Simulation summary

Formula, Space group, System, Functional, Result
tetragonal SrCuO₂, -, -, r2SCAN, density of states within about 0.2 eV of the Fermi energy 0.173 states/eV per atom; Fermi velocity averaged over the Fermi surface 6.940 10⁵ m/s
Ti₃Ru₄Al, Pmmm, -, PBEsol, density of states within about 0.2 eV of the Fermi energy 0.368 states/eV per atom
La₂AsSe, P4/mmm, -, HISS, density of states within about 0.2 eV of the Fermi energy 0.285 states/eV per atom; Fermi velocity averaged over the Fermi surface 8.708 10⁵ m/s; Voigt–Reuss–Hill shear modulus 45.20 GPa; Hill-averaged Young's modulus 113.1 GPa; c11 132.0 GPa; c12 71.07 GPa
La₃ScO, Pm3̄m, -, mBEEF, density of states within about 0.2 eV of the Fermi energy 0.890 states/eV per atom
In2GaTe3, P-3m1, -, r2SCAN, "density of states within about 0.2 eV of the Fermi energy 0.388 states/eV per atom; isotropically averaged Drude plasma energy 5.165 eV; ħω_p,ab 5.180 eV; (ρλ)_avg over directions 16.44 10⁻¹⁶ Ω m²; ρλ perpendicular to the c-axis 16.06 10⁻¹⁶ Ω m²; out-of-plane (c-axis) ρλ product 17.26 10⁻¹⁶ Ω m²"
ordered Sn₀.₁₂₅Ge₀.₇₅Si₀.₁₂₅, R3m, -, LDA, density of states within about 0.2 eV of the Fermi energy 0.034 states/eV per atom
SrLaSbS, R3m, constrained to the SrLaAsS lattice, r2SCAN+SOC, density of states within about 0.2 eV of the Fermi energy 0.041 states/eV per atom
YPtAu₂, I4/mmm, -, BEEF-vdW, density of states within about 0.2 eV of the Fermi energy 0.365 states/eV per atom; Fermi velocity averaged over the Fermi surface 6.503 10⁵ m/s
Sc2GeSe, R-3m, -, WC, density of states within about 0.2 eV of the Fermi energy 0.222 states/eV per atom; Fermi velocity averaged over the Fermi surface 5.169 10⁵ m/s
Ti3Nb3Ir2, Pmm2, -, HSE06, density of states within about 0.2 eV of the Fermi energy 0.639 states/eV per atom
SrAgGe₃, I4mm, -, WC, density of states within about 0.2 eV of the Fermi energy 0.282 states/eV per atom
Ta₂Ru₂IrCo₃, C2/m, -, PBEsol, density of states within about 0.2 eV of the Fermi energy 0.971 states/eV per atom; Voigt–Reuss–Hill shear modulus 146.1 GPa; Hill-averaged Young's modulus 376.1 GPa; VRH Poisson's ratio 0.287; polycrystalline longitudinal elastic wave velocity vl 5.767 km/s; transverse wave speed cT in a polycrystalline solid 3.153 km/s
WMo₅, Cmmm, -, r2SCAN+SOC, density of states within about 0.2 eV of the Fermi energy 0.543 states/eV per atom
ZrWS₂Te₂, P3m1, -, rev-vdW-DF2, density of states within about 0.2 eV of the Fermi energy 0.474 states/eV per atom
Ga₃NAs₂, P3m1, -, HSEsol, density of states within about 0.2 eV of the Fermi energy 0.063 states/eV per atom
Cu₂Au, Immm, -, LDA, density of states within about 0.2 eV of the Fermi energy 0.276 states/eV per atom; Fermi velocity averaged over the Fermi surface 9.965 10⁵ m/s